## CrB-type MnB
DFT-r2SCAN results
formation energy: -0.5 eV per atom
experiment: MnB (Pnma): formation enthalpy -75.31 kJ/mol (298 K)

## Y2Te3 (space group Fddd), (010) surface, 12.1 Å film
HISS results
calculated band gap: 1.8 eV

## orthorhombic Ta<sub>2</sub>Si (space group Pnma, orthorhombic), neutral antisite Si on the Ta sublattice (9-fold site), 24 atoms per supercell
HISS results
density of states within about 0.4 eV of the Fermi level: 0.279 states/eV per atom

## orthorhombic Ca<sub>2</sub>MgPAs (space group Cmc2<sub>1</sub>, orthorhombic)
DD-r²SCANH results
calculated band gap: 2.3 eV

## monoclinic TaSn<sub>2</sub>SSe<sub>5</sub> (space group Cm, monoclinic), neutral F at an interstitial site, pure-element reservoirs, 27-atom supercell
r²SCAN+rVV10 results
remark: doubtful: it includes the strain energy of another functional's geometry
formation energy: -1.7 eV

## tetragonal Rh<sub>4</sub>Ni (space group I4/mmm, tetragonal)
DFT-PBEsol results
volume: 13 Å³ per atom

## A15 V<sub>3</sub>Sn (space group Pm-3n, cubic), Ir replacing vanadium, on 1 of 24 sublattice sites
DFT-PBEsol results
density of states within about 0.4 eV of the Fermi level: 1.176 states/eV per atom

## trigonal BaMnWO<sub>6</sub> (space group P312, trigonal)
TASK results
calculated band gap: 2.1 eV

## trigonal CdHgTe<sub>2</sub>(11-20) slab (space group P3m1, trigonal), 11.5 Å thick film
HSE03 results
electron affinity: 4.0 eV

## tetragonal NiCu<sub>2</sub>Zn<sub>3</sub>(110) slab (space group P4/mmm, tetragonal), 3.7 Å thick film
MS1 results
remark: doubtful
density of states within about 0.2 eV of the Fermi level: 0.441 states/eV per atom

## monoclinic SnZnGe<sub>2</sub>O<sub>6</sub>(001) slab (space group C2/c, monoclinic), 10.6 Å thick film
DFT-PBEsol results
surface energy: 0.5 J/m²

## monoclinic Ti<sub>2</sub>NbAl<sub>9</sub> (space group C2/m, monoclinic)
SCAN results
density of states within about 0.4 eV of the Fermi level: 0.342 states/eV per atom